amorphous In-Ga-Zn oxide (In:Ga:Zn = 2:3:1), In atom (with a share of the trapped electrons; neighbours O at 2.11, 2.14, 2.16 and 2.24 Å; nearest metal In at 2.75 Å; 4.32 Å from the defect) at interstitial H (charge -1; as a hydroxyl; nearest metals Ga at 2.5 Å, In at 2.7 Å, Ga at 2.9 Å, In at 2.9 Å and Ga at 3.1 Å)
functional: HSE06 on r2SCAN geometries
remark: such values missed their lab check, which had only other elements; a learned potential made the glass; metals trap two of the electrons, and in HSE06 such forms are almost never as stable as charge +1
¹¹⁵In C_Q: -136 MHz
quadrupole asymmetry parameter η: 0.80

the gas-phase dissociative ionization e⁻ + SeMe(OtBu) → Se(OtBu) + CH3⁺ + 2 e⁻
functional: ωB97M-V//ωB97X-D3(BJ)
remark: not checked against measurements
thermochemical threshold at 0 K: 12.23 eV

amorphous In-Ga-Zn-O (In:Ga:Zn = 4:1:1), O atom (bonded to 4 In at 2.19 to 2.28 Å), sample 5, generated by quenching, no defect introduced
functional: LAK on r2SCAN geometries
remark: such values missed their lab check; a learned potential made the glass; the sign means little, as η is near 1
electric quadrupole coupling constant C_Q of the O-17 nucleus: 2.08 MHz

cubic SiC (3C, F-43m) doped with 7.6×10²⁰ cm⁻³ Zn (1.56% of the C sites), without spin-orbit coupling, periodic arrangement of neutral dopant atoms, undoped bulk r2SCAN cell dimensions
functional: LAK on r2SCAN geometries
remark: not checked against measurements
calculated ΔE_g on doping (host-like band edges): 0.126 eV

gas-phase abstraction MoH2(EtCp)2 + O → MoH(EtCp)2 + OH
functional: collision theory for hard spheres 5 Å across
remark: not checked against measurements; no saddle was found, and the real rate may be far lower; one step's saddle wasn't found in DFT; the pair may be trapped as a complex
base-10 logarithm of an upper limit to the limiting high-pressure rate constant k_∞ in cm³ molecule⁻¹ s⁻¹ at 100 °C: -9.2
base-10 logarithm of an upper limit to the limiting high-pressure rate constant k_∞ in cm³ molecule⁻¹ s⁻¹ at 200 °C: -9.2
base-10 logarithm of an upper limit to the limiting high-pressure rate constant k_∞ in cm³ molecule⁻¹ s⁻¹ at 300 °C: -9.2
base-10 logarithm of an upper limit to the limiting high-pressure rate constant k_∞ in cm³ molecule⁻¹ s⁻¹ at 400 °C: -9.1

boundary diffusion of Zn in hcp Ru along the (10-12)[1-210] symmetric tilt boundary
functional: RPBE
remark: the same calculation in r2SCAN missed its lab check
activation energy for diffusion along [1-210] (including any defect formation energy): 3.26 eV
activation energy for diffusion along [10-1-1] (including any defect formation energy): 3.61 eV

gaseous Mo(vtms)(CO)5, name: pentacarbonyl(vinyltrimethylsilane)molybdenum
functional: G0W0@ωB97X-D3(BJ)//ωB97X-D3(BJ)
remark: not checked against measurements
binding energy of occupied level 19 counted down from the HOMO, degenerate levels counted once: 18.5 eV
binding energy of occupied level 20 counted down from the HOMO, degenerate levels counted once: 19.0 eV
binding energy of occupied level 21 counted down from the HOMO, degenerate levels counted once: 19.4 eV
binding energy of occupied level 22 counted down from the HOMO, degenerate levels counted once: 22.2 eV
binding energy of occupied level 23 counted down from the HOMO, degenerate levels counted once: 23.1 eV
binding energy of occupied level 24 counted down from the HOMO, degenerate levels counted once: 24.3 eV

monoclinic zirconium(IV) oxide, arsenic dopant on an oxygen site (AsO), oxygen site having 3 zirconium neighbours, mean distance 2.09 Å, excess of spin-up over spin-down worth 1 μB at charge +6 and 0 μB at charge +5, charge +6 relaxed to a metastable form
functional: HSE06 hybrid DFT
remark: it has rearranged away from the named sites; one charge is never the lowest (negative U); an unsure charge correction
mass-weighted lattice relaxation ΔQ between the +6 and +5 charge states: 2.38 amu^½ Å
maximum ionic displacement between the +6 and +5 charge states: 0.16 Å

hafnium zirconate (HfZrO₄) in Pc, strontium–tungsten defect pair (SrHf–WHf), polar orthorhombic phase, Hf and Zr in alternate (001) planes, charge -2, spin 1, about C1 symmetry, nucleus: O with 2 Zr at 2.08 to 2.35 Å, 1 W at 2.12 Å and 1 Hf at 2.21 Å, 2.12 Å from the atom with the most spin
functional: PBEsol on HSE06 geometries
isotropic hyperfine interaction with the oxygen-17 nucleus: 0.91 MHz
anisotropic ¹⁷O hyperfine coupling constant b (A∥ = a + 2b): 2.12 MHz
nuclear quadrupole coupling constant of ¹⁷O: -2.85 MHz
N↑ − N↓ in the atom's Voronoi cell: 0.052 electrons

a single Fe adatom on W(100)
functional: r2SCAN+rVV10
remark: this method missed its lab check on barriers; the slab's magnetism may be an artefact
adatom migration barrier for hopping in the most favourable direction: 1.187 eV
adatom migration barrier for hopping in the second most favorable direction: 1.236 eV

hexagonal gallium mononitride, magnesium–zinc defect pair (MgGa–ZnGa), charge 0, spin 1, about Cs symmetry, nucleus: Ga with 4 N at 1.93 to 1.95 Å, 3.76 Å from the atom with the most spin, mean of 2 alike
functional: DD-PBE0 on HSE06 geometries
remark: probably depends on the cell's size
⁶⁹Ga nuclear quadrupole coupling eQV_zz/h: -5.37 MHz
N↑ − N↓ in the atom's Voronoi cell: -0.002 electrons

zinc-blende gallium monophosphide, arsenic–vacancy pair moving on the phosphorus sublattice, path: the lowest for long-range travel, charge +1
functional: HSE06 hybrid DFT
remark: not checked against measurements
lowest principal value of the elastic dipole difference, saddle point minus orientation-averaged ground state (positive = expansive): -7.8 eV
intermediate principal value of the saddle-point elastic dipole tensor relative to the orientation-averaged ground state (positive = expansive): -0.9 eV
highest principal value of the activation elastic dipole tensor (saddle point minus orientation-averaged ground state, positive for expansion): 16.0 eV

monoclinic ScAl₇N₈ in Cm, boron dopant on a scandium site (BSc), chemically ordered alloy
functional: HSE06 hybrid DFT
B–N nearest-neighbour bond length for charge +1: 1.53 Å
B off-site displacement, q = +1: 0.43 Å

ferroelectric orthorhombic hafnium(IV) oxide, nitrogen–nitrogen defect pair (NO–NO), charge state +4, 4-fold coordinated O site, C1 symmetry
functional: HSE06 at r2SCAN's lattice
nitrogen–nitrogen bond distance in the defect centre: 1.108 Å

aqueous cleavage of the Si-C bond of Si(OH)F2-CH2SiH3 (a cluster model of SiC or SiCO) by OH⁻ with N(CH3)4⁺, explicit solvation by 3 extra waters, 1 molar etchant in preassociated form, associative channel
functional: ωB97M-V/C-PCM//B3LYP-D4
remark: this method missed its lab check; the change with temperature is unreliable
log10 of the reaction rate per bond in 1/s from the Eyring equation at 80 °C with the preassociated etchant complex at 1 M: -6.3

tetragonal Al₂SbAs in P-4m2, tantalum dopant on an aluminum site (TaAl), chemically ordered alloy
functional: r2SCAN+rVV10 with HSE06 band edges
remark: spin-orbit coupling matters here, and is left out; less sure for a partly filled d or f shell
(+/0) charge transition level above the VBM: 0.67 eV
(+/0) charge transition level below the CBM: 0.66 eV

h-boron nitride in P6₃/mmc, magnesium–nitrogen defect pair (MgB–NB), defect charge +1, lattice constants taken from experiment
functional: r2SCAN meta-GGA
remark: such values missed their lab check, which had only other elements
initial-state ΔE_B(B 1s) w.r.t. perfect crystal (one atom at r = 3.7 Å from defect center, higher-valued of 2 site types at this r): 1.73 eV
initial-state B 1s BE shift vs. pristine bulk (one atom, 4.2 Å from defect center): 1.59 eV

homogeneous gas reaction in which ZrCl₄ and SiF₄ swap ligands to yield ZrCl₃F and SiClF₃
functional: transition-state theory with Eckart tunneling on PW6B95-D3(BJ)//ωB97X-D3(BJ)
remark: not checked against measurements; part of the path wasn't followed, so the barrier may be higher
log₁₀ of the second-order rate constant (cm³ molecule⁻¹ s⁻¹) in the infinite-pressure limit at 100 °C: -23.2
log₁₀ of the second-order rate constant (cm³ molecule⁻¹ s⁻¹) in the infinite-pressure limit at 200 °C: -21.3
log₁₀ of the second-order rate constant (cm³ molecule⁻¹ s⁻¹) in the infinite-pressure limit at 300 °C: -19.9
log₁₀ of the second-order rate constant (cm³ molecule⁻¹ s⁻¹) in the infinite-pressure limit at 400 °C: -19.0

SiC in P63mc, V on Si's site at the C core of the Frank partial of vacancy type, 4H polytype, Burgers vector 1/4[0001], line along ⟨11-20⟩, fault plane (0001), lowest core structure found, one defect per 12.3 Å of line
functional: r2SCAN meta-GGA
remark: this method missed its lab check in Si
E_b to the dislocation (E_b > 0 attractive), E_F − E_VBM = 0.57 eV: 1.52 eV
E_b to the dislocation (E_b > 0 attractive), E_F − E_VBM = 1.74 eV: 2.10 eV

Ni at the coincidence-site interface joining Rh(111) to TiN(001), one solute per 1.00 nm² of interface, lattice-matched at 16:11 surface cells with a 4.3° twist, mismatch strain of 2.4% and -0.8% taken up by TiN
functional: RPBE
remark: the same calculation in r2SCAN missed its lab check; an idealized interface, with no sites tried inside the TiN
solute-induced change in the work of separation per solute atom in the Rice-Wang model, solute on the Rh side after fracture (negative = embrittling): 0.08 eV

zircon-type ZrSiO₄, lanthanum–vacancy defect pair (LaZr–VO), charge +2, spin 1/2, about C1 symmetry, nucleus: Zr with 8 O at 2.05 to 2.31 Å, 2.12 Å from the atom with the most spin
functional: HSE06 hybrid DFT
remark: the defect's images may have set the spin's place; the isotropic part lacks core polarization
Zr-91 spin-dipolar hyperfine constant A_dip (A∥ = A_iso + 2A_dip): 0.47 MHz

the reaction HfF3* → HfF2* + F* on Si-terminated HfSi(210) (axes b < c < a)
functional: RPBE//rev-vdW-DF2
activation energy (E_a) relative to the adsorbed reactant state: 1.15 eV

surface reaction NH₃_ads + F_ads → NH₂_ads + HF_ads on Al-terminated NiAl(100)
functional: RPBE//rev-vdW-DF2
remark: a lower minimum lies just before the saddle; a reactant or product has no intact minimum
activation energy relative to the separately adsorbed reactants: 1.81 eV

near-interface Si dangling bond backed by three Si, HfSiO₄ on Si(001), 0.5 Å into the Si from interface 2, the lower (001) face of Si against HfSiO4, total charge 0, reaction: Si-H + HF → Si-F + H2
functional: r2SCAN meta-GGA
remark: one path at one site in one model; not checked against measurements
energy of the initial state with respect to a lone neutral passivated site and a free HF molecule: -0.32 eV
transition-state energy E_TS referenced to the isolated neutral passivated dangling bond and HF(g): 1.11 eV
energy of the final state with respect to the neutral passivated site alone and a free HF molecule: -0.83 eV
reaction energy ΔE_r with non-interacting reactants and non-interacting products: -0.98 eV

3R-MoS2 in R3m, vanadium (V, which isn't a vacancy) on Mo's site, with the pure elements as reservoirs
functional: r2SCAN+rVV10 with HSE06 band edges
remark: not checked against measurements
formation energy for E_F in the middle of the band gap: -0.53 eV
equilibrium charge state for a mid-gap Fermi level: -1 e

an adlayer of CH3C on Ir(100), 1.19 nm² cell
functional: rev-vdW-DF2
remark: at best metastable in rev-vdW-DF2; a forced packing, past saturation
work function of the adsorbate-covered surface at 11.8 per nm²: 2.86 eV
average Bader charge per adsorbate at a coverage of 11.8 nm⁻²: -0.30 e

indium monoantimonide-I, platinum dopant on an indium site (PtIn)
functional: HSE06 hybrid DFT
remark: this method missed its lab check
highest stable charge state: 1 e

amorphous Ga-Zn-O with Ga:Zn = 1:5, O atom (bonded to 2 Ga and 1 Zn; 3.18 Å from the defect) at interstitial H (charge -1; as H on metal; nearest metals Zn at 1.6 Å, Zn at 1.8 Å, Zn at 3.1 Å, Zn at 3.2 Å and Ga at 3.3 Å)
functional: LAK on r2SCAN geometries
remark: such values missed their lab check; a learned potential made the glass; usually not the lowest form at this charge; the sign means little, as η is near 1
electric quadrupole coupling constant C_Q of the O-17 nucleus: -4.28 MHz

amorphous Ga₂O₃, O atom (bonded to 3 Ga; 2.84 Å from the defect) at interstitial H (charge +1; as a hydroxyl; nearest metals Ga at 2.4 Å, Ga at 2.4 Å, Ga at 2.8 Å, Ga at 3.0 Å and Ga at 3.3 Å)
functional: LAK on r2SCAN geometries
remark: such values missed their lab check; a learned potential made the glass
electric quadrupole coupling constant C_Q of the O-17 nucleus: 3.93 MHz

Hf at the coincidence interface of Mo(110) with bcc Ta(110), substituting on the most open Mo site, one solute atom per 0.63 nm², matched at 9:8 surface cells, rotated by 19.5°, Ta strained by 1.1% and 1.1%
functional: r2SCAN meta-GGA
remark: not checked against measurements; an idealized interface, with no sites tried inside the Ta; an atom of the conductor has entered the other material
energy of the segregated solute minus that of the solute on a substitutional site in bulk Mo: 1.02 eV

TiO₂(001) (anatase, hydroxylated, terminal OH at 4.7 nm⁻²), O atom (in CHO2; bonded to C, and to Ti of the surface; one of 2 alike) of the adsorbed product of the step OH* + HCOOH → O2CH* + H2O, adsorbed at a surface density of 0.78 × 10¹⁴ per cm²
functional: r2SCAN ΔSCF on r2SCAN+rVV10 geometries
remark: not checked against measurements; the real surface's full reconstruction is left out; the product may have lower forms
O 1s XPS chemical shift referenced to the O atom bonded to C in the free HCOOH molecule: -0.78 eV
initial-state term of ΔE_B(O 1s) relative to O attached to C in HCOOH gas: 1.45 eV
final-state contribution to the O 1s core-level shift relative to O bonded to C in gas-phase HCOOH: -2.23 eV

bare AlN(10-10), ordered monolayer of the phosphonic acid C6H6F9O3P (R-PO(OH)2 → RPO3H* + H*, R = 1H,1H,2H,2H-perfluorohexyl, H* on a surface anion), 2.16 molecules per nm², 1 per cell
functional: rev-vdW-DF2
remark: not checked against measurements; protons moved, so the layer isn't quite the equation's product
monolayer formation energy per molecule from the uncoated substrate and the vapor (negative values favorable): -7.00 eV
SAM formation energy per area vs the unfunctionalized surface and gas-phase precursor (favorable when negative): -15.1 eV/nm²